Simulation summary

trigonal CaZn5O6 in P31m by DFT (LDA) => calculated minimum vertical band gap 1.276 eV
tetragonal MgAg2SnTe4 in I-42m by vdW-DF (remark: doubtful: the gap is so narrow that the bands may be crossed or inverted) => calculated minimum vertical band gap 0.068 eV
rhombohedral PtSe2 in R-3m, under 1 GPa by r2SCAN+D3(BJ) => calculated minimum vertical band gap 0.849 eV
K2La2SSe3 in P3m1 by hybrid DFT (HSE06) => calculated minimum vertical band gap 3.481 eV
trigonal HfSSe in P3m1, under 0.5 GPa by HSE06+D3(BJ) => calculated minimum vertical band gap 1.768 eV
CuPt-ordered Ga0.5Al0.5As, +1.5% equibiaxial strain in (0001), other strain components zero by GW (G0W0 from HSE06) => calculated minimum vertical band gap 1.784 eV
rhombohedral In5Al2As7 in R3m by hybrid DFT (HSE06) => calculated minimum vertical band gap 0.873 eV, hole effective mass m_h* harmonically averaged over directions 0.135 m_e
orthorhombic Cd2ZnS2Se in Imm2 by hybrid DFT (HSE06) => calculated minimum vertical band gap 2.161 eV